First-principles data

[DFT (PBEsol)] TiSi2O6 (space group C222): hole effective mass m_h* harmonically averaged over directions = 2.101 m_e
[r2SCAN meta-GGA] yttrium tantalate (space group P4̄m2, No. 115) (remark: doubtful): hole effective mass m_h* harmonically averaged over directions = 1.380 m_e
[r2SCAN+rVV10] B-tantalum pentoxide, at 2 gigapascals: hole effective mass m_h* harmonically averaged over directions = 4.252 m_e
[PBE+D3(BJ)] HfAsI (space group P3m1, No. 156): hole effective mass m_h* harmonically averaged over directions = 1.132 m_e, Voigt–Reuss–Hill shear modulus = 23.77 GPa, Young's modulus (Voigt–Reuss–Hill average) = 57.21 GPa, elastic stiffness coefficient c11 = 92.03 GPa, elastic stiffness coefficient c12 = 19.76 GPa
[DFT (PBE)] SnSi₅Ge₆ (space group Cm, No. 8), +1.2% [100] uniaxial strain (remark: doubtful: the gap is so narrow that the bands may be inverted): hole effective mass m_h* harmonically averaged over directions = 0.089 m_e
[rev-vdW-DF2] Pb2ZnTe3 (space group I-4m2) (remark: doubtful: the gap is so narrow that the bands may be inverted): hole effective mass m_h* harmonically averaged over directions = 0.401 m_e
[PBE+D3(BJ)] HfPtS4 (space group P2/m), +1.6% biaxial strain in the (001) plane, other dimensions held: hole effective mass m_h* harmonically averaged over directions = 0.608 m_e, elastic strain energy = 3.718 meV/atom, direction-averaged in-plane stress σ_ip (positive for tension) = 1.806 GPa
[r2SCAN+rVV10] CsCNS (space group Pnma), +3.6% shear strain between [010] and [001]: hole effective mass m_h* harmonically averaged over directions = 3.952 m_e
[DFT (PBE)] KAlTi₂O₆ (space group P4/mmm, No. 123) (remark: doubtful): hole effective mass m_h* harmonically averaged over directions = 1.681 m_e
[DFT (PBEsol)] ordered Ga₀.₁₂₅Al₀.₈₇₅N (space group Cmmm, No. 65): hole effective mass m_h* harmonically averaged over directions = 0.725 m_e
[DFT (PBEsol)] CsLuC₂O₆ (space group C2/c, No. 15), -2% [100] uniaxial strain (remark: doubtful): hole effective mass m_h* harmonically averaged over directions = 2.566 m_e
[DFT (PBEsol)] Tl₃AsSe₂S (space group Cm, No. 8), biaxially strained by +2.25% in the (001) plane (remark: doubtful: the gap is so narrow that the bands may be inverted): hole effective mass m_h* harmonically averaged over directions = 0.284 m_e
[DFT (PBEsol)] AlB5N6 (space group R3), at 2 GPa: hole effective mass m_h* harmonically averaged over directions = 0.758 m_e
[DFT-LDA] zinc telluride: hole effective mass m_h* harmonically averaged over directions = 0.180 m_e [experiment: hole mass 0.65 m_e (298 K)]
[DFT-LDA] ordered ScIn₀.₅Ga₀.₅O₃ (space group R3, No. 146) (remark: doubtful): hole effective mass m_h* harmonically averaged over directions = 1.484 m_e
[r2SCAN meta-GGA] Y₂GaN₃ (space group I4/mmm, No. 139): hole effective mass m_h* harmonically averaged over directions = 0.398 m_e, Voigt–Reuss–Hill shear modulus = 109.6 GPa, Young's modulus (Voigt–Reuss–Hill average) = 268.3 GPa, elastic stiffness coefficient c11 = 308.4 GPa, elastic stiffness coefficient c12 = 52.05 GPa